DFT results

crystal; symmetry; case; theory; ionization energy [eV]
reidite (ZrSiO4); I41/a; (001) surface, 5.2 Å film; DFT-LDA; 7.71